compound & space group & method & result & measured \\
\hline
Mg2NiNb2O8 (magnesium nickel niobium oxide) & C2/c & HSE06, on the structure from r²SCAN+U & optical permittivity ε_opt 4.15 & - \\
CdAlSbTe & R3m & DFT-r2SCAN & optical permittivity ε_opt 9.05; frequency of the softest optical mode at the Brillouin-zone center 40 cm^-1; highest optical phonon frequency for q → 0 including the nonanalytic term 316 cm^-1 & - \\
Bi2Ga4O9 (bismuth gallium oxide) & Pbam & DFT-r2SCAN & optical permittivity ε_opt 4.30; frequency of the softest optical mode at the Brillouin-zone center -35 cm^-1; highest optical phonon frequency for q → 0 including the nonanalytic term 871 cm^-1 & - \\
InV3O8 (indium vanadium oxide) & P1 & HSE06, on the structure from r²SCAN+U & optical permittivity ε_opt 4.96 & - \\
Dy3GaO6 (dysprosium gallium oxide) & Cmc21 & DFT-HSE06 & optical permittivity ε_opt 3.69; frequency of the softest optical mode at the Brillouin-zone center 75 cm^-1; highest optical phonon frequency for q → 0 including the nonanalytic term 692 cm^-1 & - \\
CeHf3O8 (cerium hafnium oxide) & P1 & DFT-r2SCAN & optical permittivity ε_opt 5.36; frequency of the softest optical mode at the Brillouin-zone center 91 cm^-1; highest optical phonon frequency for q → 0 including the nonanalytic term 751 cm^-1; mean polar phonon frequency 168 cm^-1 & - \\
MgFeVMo3O14 & P1 & HSE06, on the structure from r²SCAN+U & optical permittivity ε_opt 3.59 & - \\
CrTiSbO6 & P42nm & HSE06, on the structure from r²SCAN+U & optical permittivity ε_opt 4.89 & - \\
AlTa2O6 (aluminum tantalum oxide) & Cmmm & r²SCANh & optical permittivity ε_opt 5.72; frequency of the softest optical mode at the Brillouin-zone center 58 cm^-1; highest optical phonon frequency for q → 0 including the nonanalytic term 924 cm^-1 & - \\
CsCl-type BaS & - & PBE0 & optical permittivity ε_opt 5.32; frequency of the softest optical mode at the Brillouin-zone center 111 cm^-1; highest optical phonon frequency for q → 0 including the nonanalytic term 252 cm^-1 & BaS (rock-salt, Fm-3m): electronic permittivity 4.64 \\
LiSrN (lithium strontium nitride) & P42/mmc & B3LYP & optical permittivity ε_opt 5.19; frequency of the softest optical mode at the Brillouin-zone center 114 cm^-1; highest optical phonon frequency for q → 0 including the nonanalytic term 631 cm^-1 & - \\
huanzalaite (MgO4W) & - & r²SCANh & optical permittivity ε_opt 3.95; frequency of the softest optical mode at the Brillouin-zone center 99 cm^-1; highest optical phonon frequency for q → 0 including the nonanalytic term 942 cm^-1 & - \\